Calculated properties

According to r2SCAN+rVV10+SOC, the (10-10) facet of intermetallic AuCuSn2 [P-3m1, No. 164] (t_film = 7.3 Å) (remark: doubtful: it includes the strain energy of another functional's geometry) has a surface energy of 1.00 J/m2. At the PBE+D3(BJ) level, the (100) facet of alpha-cristobalite silicon dioxide [P41212, No. 92] (t_film = 7.5 Å) (remark: doubtful: it includes the strain energy of another functional's geometry) shows a surface energy of 0.61 J/m2. Experiment gives SiO2 (amorphous) a mean surface energy of 0.27 J/m² (surface enthalpy). At the DFT-PBEsol level, the (010) facet of nickel monosilicide [Pmmn, No. 59] (t_film = 8.2 Å) shows a surface energy of 1.91 J/m2. At the DFT-PBEsol level, the (0001) facet of SrCd2As2 (strontium cadmium arsenide) [P-3m1, No. 164] (t_film = 22.0 Å) shows a surface energy of 0.52 J/m2. According to PET-OMat-S (machine-learned potential), the (11-20) facet of CaZrNP [R3m, No. 160] (t_film = 3.5 Å) has a surface energy of 0.73 J/m2. At the DFT (r2SCAN) level, the (100) facet of Ru2GaP (ruthenium gallium phosphide) [P21, No. 4] (t_film = 14.1 Å) shows a surface energy of 2.14 J/m2. At the DFT-PBE level, the (001) facet of B1 sodium fluoride (t_film = 11.3 Å) (remark: doubtful: it includes the strain energy of another functional's geometry) shows a surface energy of 0.19 J/m2. At the DFT-PBEsol level, the (110) facet of anatase hafnium dioxide [I41/amd, No. 141] (t_film = 4.2 Å) shows a surface energy of 2.02 J/m2. According to r2SCAN+D3(BJ), the (001) facet of PbCl2-type thorium(IV) sulfide [Pnma, No. 62] (t_film = 4.3 Å) (remark: doubtful: it includes the strain energy of another functional's geometry) has a surface energy of 0.43 J/m2. According to DFT-PBE, the (10-11) facet of t-tellurium (t_film = 5.3 Å) (remark: doubtful: it includes the strain energy of another functional's geometry) has a surface energy of 0.34 J/m2. At the PET-MAD-S 1.6 (machine-learned potential) level, the (101) facet of BaCu2As2 (barium copper arsenide) [I4/mmm, No. 139] (t_film = 3.9 Å) shows a surface energy of 0.74 J/m2. According to PBE+D3(BJ), the (100) facet of zinc tin nitride [Pca21, No. 29] (t_film = 11.8 Å) (remark: doubtful: it includes the strain energy of another functional's geometry) has a surface energy of 1.43 J/m2. According to DFT-PBEsol, the (10-10) facet of intermetallic CuZn [R-3m, No. 166] (t_film = 5.3 Å) has a surface energy of 1.39 J/m2. At the DFT-PBE level, the (100) facet of anti-ThCr2Si2-type La2BiO2 (t_film = 8.2 Å) shows a surface energy of 0.75 J/m2. According to DFT-PBE, the (100) surface of FeTeSe [Pmn21] (7.5 Å film) (remark: doubtful) has a surface energy of 0.96 J/m2. At the DFT-PBE level, the (11-20) surface of TaSiC2 [P63mc] (8.0 Å film) (remark: doubtful: it includes the strain energy of another functional's geometry) shows a surface energy of 1.95 J/m2.